hydroxylated monoclinic HfO2(001), with 7.6 bridging OH per nm², then modified (added HCl: 7.6 per nm²), recoil ejection of HCl from the surface, one trajectory at 0 K in a 1.06 nm² cell, HCl (no covalent bonds to the surface, Cl highest) recoiling as a whole along the outward normal with 0.3624 eV / r2SCAN molecular dynamics / maximum attractive force on the departing HCl: 0.21 eV/Å / outward z-displacement of HCl at the point of maximum force: 0.53 Å / outgoing polar angle θ$_{out}$ of HCl at the point of escape: 19 ° / tangential translational energy of the HCl fragment as it breaks free of the surface: 0.01 eV / ro-vibrational KE of HCl upon detachment from the surface: 0.00 eV / E$_{kin}$ of the slab at the instant the ejected HCl clears the surface: 0.02 eV
α-cristobalite SiO$_2$(101) at a single-silanol coverage of 4.9 groups/nm², etch step (*O)3SiF + HCl(g) + NH3(g) → (*O)2SiClF + *OH + NH3(g) (HCl breaking the Si-O back bond, with NH3 as the proton's relay), 1.63 nm² supercell / HSE06-D3(BJ)//r2SCAN+rVV10 (remark: not checked against measurements) / reaction energy from separated reactants to separated products: 0.70 eV / overall reaction energy at the best site identified (reactants and products both separated): 0.12 eV